DFT results

HSE06 gives Ni on Si's site in Si2N2O (space group Cmc21) (charge 0, spin 2, about C1 symmetry, nucleus: N with 2 Si at 1.69 Å and 1 Ni at 1.85 Å, 1.85 Å from the atom with the most spin) a ¹⁴N A-tensor eigenvalue of smallest magnitude of 6.38 MHz, a ¹⁴N HFC principal value A_ii (second largest in magnitude) of 10.6 MHz, an A(¹⁴N) principal value (largest in magnitude) of 13.4 MHz and a core spin-polarisation contribution to the ¹⁴N Fermi contact term of -3.35 MHz.